Computed values

formula & space group & case & method & remark & conduction band minimum below the vacuum level [eV] \\
\hline
La$_{3}$NPBi & P2$_{1}$/m & (010) face, slab thickness = 8.6 Å & r2SCAN & - & 2.2 \\
CuBO$_{2}$ & I$\bar{4}$2d & (110) face, slab thickness = 9.1 Å & HISS & - & 2.5 \\
ScSb$_{3}$Se$_{4}$Te$_{2}$ & - & freestanding sheet & LDA & doubtful & 5.1 \\
InAlPAs & Pmn2$_{1}$ & (100) face, slab thickness = 6.1 Å & WC & - & 4.7 \\
strontium nickel fluoride SrNiF$_{4}$ & - & (010) slab, ≈7-Å-thick layer with the outermost F substituted by Br, indices in the ordered crystal's lattice basis & r2SCAN & - & 5.1 \\
hafnium zirconium tin sulfide HfZrSn$_{2}$S$_{8}$ & - & (100) slab, thickness: approx. 12 Å & HISS & - & 5.3 \\
sodium lithium tungsten oxide Na$_{3}$LiWO$_{5}$ & P$\bar{1}$ & (010) face, slab thickness = 11.4 Å & GAM & - & 1.4 \\
calcium niobium nitride Ca$_{2}$NbN$_{3}$ & C2/c & (110) face, slab thickness = 10.8 Å & vdW-DF3-opt2 & - & 1.8 \\
strontium scandium oxide Sr$_{2}$Sc$_{2}$O$_{5}$ & C2/m & (010) face, slab thickness = 8.2 Å & BLYP & - & 0.5 \\
bismuth trioxide (Bi$_{2}$O$_{3}$) & Pbcn & (010) face, slab thickness = 7.8 Å & PBEsol & - & 2.4 \\
Zr$_{2}$N$_{2}$O & C2/m & (010) face, slab thickness = 6.4 Å & r2SCAN & - & 2.9 \\
Pb$_{2}$SO$_{4}$F$_{2}$ & C2/c & (001) face, slab thickness = 16.4 Å & MS0 & - & 1.8 \\